Simulation summary

trigonal Ca₂SrSb₂ (P3̄m1, No. 164)
functional: HSE06 hybrid DFT
theoretical band gap: 1.7 eV

tetragonal PbPd₅Mg₂ (P4/mmm, No. 123)
functional: r2SCAN meta-GGA
volume: 16 Å³/atom

monoclinic Co₃Y₂Si₅ (C2/c, No. 15)
functional: r2SCAN meta-GGA
volume: 15 Å³/atom

orthorhombic YTeSe (Immm, No. 71)
functional: r2SCAN+rVV10
width of the clear window above the lowest plasmon: 0.00 eV
width of the hyperbolic range of photon energy: 1.90 eV
chroma C*: 17
lightness L*: 66
redness a*: 4
yellowness b*: 17

TcO3 (P4/nmm)
functional: PBEsol, harmonic
lowest optical phonon at Γ (negative if imaginary) by PBEsol: 314 cm⁻¹
highest phonon at Γ without the LO shift by PBEsol: 654 cm⁻¹
lowest phonon among the waves that double the cell (negative if imaginary) by PBEsol: -27 cm⁻¹
most imaginary phonon (negative, or 0 if there is none) by PBEsol: -27 cm⁻¹
top of the phonon spectrum by PBEsol: 951 cm⁻¹

rhombohedral Cs₃P₂F₁₂I (R3̄c, No. 167)
functional: r2SCAN+rVV10
volume: 21 Å³/atom

trigonal CrMn₂O₆ (P3̄1m, No. 162)
functional: r2SCAN meta-GGA
density: 5.23 g/cm³
energy above competing phases: 60 meV/atom
cohesive energy: 5.01 eV/atom
states at Fermi level: 0.07 per eV per atom

trigonal Cu₃S₄ (P3̄m1, No. 164)
functional: r2SCAN meta-GGA
formation energy: -0.2 eV/atom